First-principles data

## amorphous SiO₂ surface model (OH coverage = 4.1 nm⁻²), band of the rock of CH3 bonded to C (mixed with the rock of CH3 bonded to N; one mode per cell) at the reacting site after the step (O)2Hf(NEtMe)2* + H2O → (O)2Hf(NEtMe)(OH)* + HNEtMe (earlier: Hf(NEtMe)4 binds at O-H and loses NEtMe as HNEtMe, then the grafted group loses NEtMe as HNEtMe to another O-H), A_cell = 1.5 nm²
r²SCAN+rVV10 results
remark: such values missed their lab check in r2SCAN+rVV10; one small patch, and a learned potential made the glass; the product may have lower forms
harmonic wavenumber: 1102 cm-1